DFT results

We ran r2SCAN+rVV10 on a surface Ta atom (bonded to 10 Ta, and to O of the adsorbate; level with the adsorbate-free surface's top heavy atom; one of 5 alike) beside reacted O3 (split into 3 × O (on Ta)) on bare Ta(110) (coverage 0.81 per nm²) (remark: other products may be lower) and found that its shortest bond length Ta-Ta is 2.81 Å, its longest bond length Ta-Ta is 3.31 Å and its bond length Ta-O (to the adsorbate) is 2.01 Å.